DFT results

Q: What does r²SCAN-D4//ωB97X-D3(BJ) give for the gas-phase dissociative electron attachment e⁻ + RuCp(SiH3)(CO)2 → Ru(SiH3)(CO)2⁻ + Cp (remark: not checked against measurements)?
A: The thermodynamic threshold energy at 0 K is 2.27 eV.

Task: estimate the B2GP-PLYP-D3(BJ)//ωB97X-D3(BJ) result for the dissociation of an isolated AsH2 molecule into AsH and H⁻ upon capture of a free electron (remark: not checked against measurements).
Answer: thermodynamic threshold energy at 0 K 2.34 eV